Computed values

Compound, Symmetry, Case, Theory, Result
Na2TaNbO6, Amm2, uniaxial strain ε = +0.8% along [010], GGA-PBE, strain energy per atom 0.480 meV/atom; axial stress under uniaxial loading (tensile positive) 1.560 GPa
WMoSTe3, P3m1, "biaxially strained by +2% in the (0001) plane, cell otherwise fixed", rev-vdW-DF2, strain energy per atom 9.844 meV/atom; half-trace of the in-plane stress tensor (compression negative) 3.353 GPa
hexagonal MoP, -, biaxially strained by +2% in the (10-10) plane, SevenNet-l3i5 (machine-learned potential), strain energy per atom 11.77 meV/atom; half-trace of the in-plane stress tensor (compression negative) 6.369 GPa
lanarkite-type Pb2MoO5, -, uniaxial strain ε = +3% along [100], PET-MAD-S 1.6 (machine-learned potential), strain energy per atom 2.466 meV/atom; axial stress under uniaxial loading (tensile positive) 1.508 GPa
InGaPSb, Pmm2, "biaxially strained by +1.6% in the (010) plane, cell otherwise fixed", PET-MAD-S 1.6 (machine-learned potential), strain energy per atom 5.473 meV/atom; half-trace of the in-plane stress tensor (compression negative) 1.948 GPa
CuAu-ordered Ga2PAs, -, uniaxial strain ε = +1% along [001], GFN1-xTB (tight binding), strain energy per atom 0.465 meV/atom; axial stress under uniaxial loading (tensile positive) 0.652 GPa
ScInN2, P-6m2, "uniaxial strain ∥ [0001]: +3.6%, transverse dimensions constant", PET-OMat-S (machine-learned potential), strain energy per atom 11.17 meV/atom; axial stress under uniaxial loading (tensile positive) 6.383 GPa
NbW6, C2/m, biaxially strained by +2% in the (001) plane, PET-OMAD-S (machine-learned potential), strain energy per atom 16.73 meV/atom; half-trace of the in-plane stress tensor (compression negative) 8.346 GPa
CoNi5Al6, P2/m, biaxially strained by -2.4% in the (001) plane, MACE-MPA-0 (machine-learned potential), strain energy per atom 10.30 meV/atom; half-trace of the in-plane stress tensor (compression negative) -5.531 GPa
NbS2Cl2, C2/m, uniaxial strain ε = -0.8% along [100], MACE-MPA-0+D3(BJ) (machine-learned potential), strain energy per atom 0.369 meV/atom; axial stress under uniaxial loading (tensile positive) -0.679 GPa
AuAg2Sn3, Fmm2, -3% uniaxial strain along [100], PET-OMAD-S (machine-learned potential), strain energy per atom 3.214 meV/atom; axial stress under uniaxial loading (tensile positive) -1.658 GPa
HgS, P63mc, biaxially strained by +0.75% in the (0001) plane, Stillinger-Weber (force field), strain energy per atom 0.974 meV/atom; half-trace of the in-plane stress tensor (compression negative) 0.825 GPa
c-BP, -, biaxially strained by +1.5% in the (001) plane, GGA-PBEsol, strain energy per atom 5.998 meV/atom; half-trace of the in-plane stress tensor (compression negative) 5.538 GPa
TiWO5, Pmm2, uniaxial strain ε = +1.6% along [010], r2SCAN meta-GGA, strain energy per atom 2.187 meV/atom; axial stress under uniaxial loading (tensile positive) 3.588 GPa
La3Ti2N3O4, I-4m2, uniaxial strain ε = -2% along [110], MACE-MPA-0 (machine-learned potential), strain energy per atom 4.027 meV/atom; axial stress under uniaxial loading (tensile positive) -4.800 GPa
InAl2GaO6, R3, "biaxially strained by +3% in the (0001) plane, cell otherwise fixed", PET-OMAD-S+D3(BJ) (machine-learned potential), strain energy per atom 27.99 meV/atom; half-trace of the in-plane stress tensor (compression negative) 14.65 GPa